Calculated properties

- CaNi₂O₈P₂ in R3̄, neutral V(Ca) center, 52-atom cell, from the pure elements: HSE06 (remark: doubtful: it includes the strain energy of another functional's geometry) formation energy 11.19 eV
- Bi₂IO₄Yb in P4/mmm: TM DOS within ~0.4 eV of EF 0.467 states/eV per atom
- MnPtCu2 in I4/mmm, (100) surface, 5.5 Å film: HSE06 (remark: doubtful: it includes the strain energy of another functional's geometry) specific surface energy 1.62 J/m^2
- CoNi in Pnma, (010) surface, 7.9 Å film: HSE03 calculated bandgap energy 0.00 eV
- Pd4Au2Cu5 in C2/m: PET-OMat-S (machine-learned potential) bulk elastic modulus 149 GPa
- BaIr2Sn2 in P4/nmm, (100) surface, 6.8 Å film: PET-MAD-S 1.6 (machine-learned potential) specific surface energy 0.96 J/m^2
- Ga3S4 in I41/amd, neutral Ga vacancy (4-fold site), 28-atom cell, S-rich: PBEsol formation energy -1.95 eV
- barium copper silicide BaCuSi in P4/nmm, neutral V(Si) center, 24-atom cell: r2SCAN average nearest-neighbor outward relaxation at the defect site 0.405 Å, largest displacement of a host atom 0.407 Å
- CdSnGe2O6 in C2/c: MACE-MPA-0 (machine-learned potential) atomic volume 14.8 Å3/atom
- Bi2O2BrI in P4mm: r2SCAN+D3(BJ) lattice parameter along the a axis 3.953 Å, cell parameter along the c axis 8.770 Å, density ρ 7.959 g/cm^3, average nearest-neighbor distance 2.644 Å, average layer spacing d_avg 8.770 Å
- Ti-Mo-Fe compound Ti₆MoFe in Fmmm: PBEsol atomic volume 15.2 Å3/atom
- beta-Y2Si2O7 in C2/m: evGW@r2SCAN calculated largest gap near EF 7.657 eV, calculated HOMO-LUMO energy gap ΔEHL 7.657 eV